{"compound": "Hg3Sb2Cl2", "space_group": "P-1, triclinic", "method": "HSE06+D3(BJ)", "theoretical band gap [eV]": 0.3}